LiHg2Br5 in P1 by r²SCAN+rVV10 → mean Bader charge on lithium atoms 0.91 e, mean Bader charge on mercury atoms 0.70 e, mean Bader charge on bromine atoms -0.46 e
MnAlPaO5 in C2/c by r²SCAN+U → VB1–VB2 splitting in the spin channel of the VBM 0.28 eV
ScInO3 in R-3 by DFT (r2SCAN) → per-atom electron population of the occupied O(2p) states 5.0, mean energy of the filled oxygen 2p states measured from the valence band edge -1.61 eV
HoPt2Si2 in P4/nmm by DFT (r2SCAN) → worst-axis resistivity scaling figure of merit ρ0 × λ 19.4 ×10⁻¹⁶ Ω m²
PdSCl2 in P-1 by r²SCAN+rVV10 → energy separation between the two highest valence bands 0.06 eV
C16H22N2O4S in P1 by r²SCAN + spin-orbit coupling → r2SCAN+SOC band gap 1.93 eV
Mo3PtCuN in P213 by DFT (r2SCAN) → nearest-neighbour Mo–N distance 2.10 angstrom, nearest-neighbour Pt–Cu distance 2.52 angstrom
EuPS3 in P21/c by r²SCAN shifted to the HSE06 gap → photon energy hν at the 1 per micron onset of direct absorption 2.82 eV, calculated absorption onset energy minus bandgap 0.07 eV, photon energy hν at the 10 per micron onset of direct absorption 3.00 eV, direct absorption coefficient at 589 nm 0.00 per μm, ideal solar conversion efficiency of a 0.5 micron thick PV cell without phonon-assisted absorption 6.8 %
La2Au4ZnAl3 in P-4m2 by DFT (r2SCAN) → unscreened free-electron (Drude) plasma energy 4.23 eV, unscreened plasma energy (minimum over polarisation directions) 2.75 eV, ħω of the lowest plasmon 11.73 eV, quasi-static Q_LSPR (−ε1/ε2) at 633 nm 0.35, opaque-surface solar absorptance α_sol 37 %, visible light transmission (VLT) through a 10 nm film 31 %
Sc3Rh2Ga in P4/mmm by DFT (r2SCAN) → per-atom electron population of the occupied Ga(4p) states 2.5, barycentre of the filled part of the Ga 4p band referenced to the Fermi energy -2.57 eV
RbBeScO3 in P21/m by DFT (r2SCAN) → hole eff. mass (b direction) 1.6 m_0, effective mass of holes at an angle of 8° to [101] 2.4 m_0, effective mass of holes at an angle of 8° to [10−1] 8.9 m_0
V2MnGa in Immm by DFT (r2SCAN) → per-atom electron population of the occupied V(3d) states 4.0, barycentre of the filled part of the V 3d band referenced to the Fermi energy -1.32 eV, per-atom electron population of the occupied Mn(3d) states 5.7, barycentre of the filled part of the Mn 3d band referenced to the Fermi energy -2.27 eV, per-atom electron population of the occupied Ga(4s) states 1.2, barycentre of the filled part of the Ga 4s band referenced to the Fermi energy -7.02 eV